r²SCAN+rVV10 gives PtVSe4 (Cm) a hole mass (at 12° from the normal to the bc plane) of 0.63 m_e, a hole mass (at 12° from c) of 1.4 m_e and a hole mass (along b) of 1.6 m_e. r²SCAN+rVV10 gives monoclinic C8H14O6 (P21) a hole mass (along a) of 5.2 m_e and a hole mass (along b) of 6.6 m_e. r²SCAN predicts that perovskite KCuF3 (I4/mcm) has a hole mass (in the ab plane) of 2.6 m_e and a hole mass (along c) of 6.0 m_e. r²SCAN+rVV10 gives trigonal RbSrErBr6 (P-31c) a hole mass (in the ab plane) of 17 m_e and a hole mass (along c) of 2.1 m_e.